First-principles data

rVV10 run on rhombohedral Se1 Sn3 Te5 (R3, rhombohedral) finished: computed energy band gap = 0.00 eV